With PET-MAD-S 1.6 (machine-learned potential), we obtain for fluorite-type CoSi$_2$ in Fm$\bar{3}$m ((110) in-plane biaxial strain of +1.6%, no out-of-plane cell relaxation) a lowest optical phonon at the zone centre (negative if imaginary) of 276.4 cm⁻¹.

With PBEsol, we obtain for In2GaAlO6 in R3 (remark: without LO-TO splitting) a highest zone-center phonon frequency of 652 cm-1.

Calculations on KAlGeO4 in P31c with r²SCAN yield a volume of 15.4 Å³/atom.

Calculations on HfWO$_5$ in Pmc2$_1$ with PET-OMAD-S (machine-learned potential) yield a shear modulus (Hill average) of 35.74 GPa, a Young's modulus (Hill average) of 84.22 GPa, a Poisson's ratio (Hill average) of 0.178, a longitudinal speed of sound in a polycrystal of 3.831 km/s, a transverse speed of sound in a polycrystal of 2.397 km/s and an elastic Debye temperature of 306.5 K.

Calculations on ordered Mg$_{0.5}$Cd$_{0.5}$S in I$\bar{4}$2d with SevenNet-l3i5+D3(BJ) (machine-learned potential) yield a shear modulus (Hill average) of 14.85 GPa, a Young's modulus (Hill average) of 41.03 GPa, an elastic constant C11 of 68.12 GPa, an elastic constant C12 of 51.87 GPa, an elastic constant C13 of 51.94 GPa and an elastic constant C33 of 70.28 GPa.

Calculations on Sc2AlBiO6 in R3 (R3 order with 25% unlike pairs) with PBEsol yield a lattice constant a of 5.386 Å, a lattice constant c of 13.70 Å, a density of 6.106 g/cm³ and a mean distance to the nearest neighbour of 2.004 Å.

With PBEsol, we obtain for ordered Sn$_{0.125}$Si$_{0.875}$C in P3m1 (uniaxially strained by -2% along [0001]) a volume of 10.8 Å³/atom.

Calculations on ordered HgS$_{0.5}$Se$_{0.5}$ in P3m1 (under biaxial strain of +2.4% in the (0001) plane) with PBEsol yield an energy relative to the unstrained cell of 7.879 meV/atom and a mean in-plane stress, positive in tension of 2.036 GPa.